Simulation summary

4H-silicon carbide, oxygen-silicon pair (O_i–Si_C), 4H host, defect with charge -2 and Cs point-group symmetry by r²SCAN => mean O–Si distance (defect O to 2 Si neighbours) 1.743 Å, total spin magnetic moment 0 μB
β-silicon nitride, vacancy-oxygen pair (VN–ON), Cs geometry, charge q = -1 by PBEsol at r²SCAN's lattice => mean O–Si distance (defect O to 2 Si neighbours) 1.659 Å
diamond cubic silicon (Fd-3m), oxygen-boron pair (O_i–B_Si), -1 charge state, slightly distorted from Cs to C1 symmetry by HSE06 at r²SCAN's lattice => average O–Si bond length (2 bonds of the defect O, 64-site supercell, single k-point) 1.608 Å, average B–Si bond length (4 bonds of the defect B, 64-site supercell, single k-point) 2.067 Å